At the r2SCAN level, Al-doped 4H-SiC (10^19.85 cm⁻³) grown at 2000 °C with an anion share of 0.7 shows a log10 p (cm^-3) of 19.18, an acceptor ionisation energy of 0.160 eV, a solid solubility as log10(atoms/cm³) of 20.42 and a supersaturation in energy terms of -0.564 eV.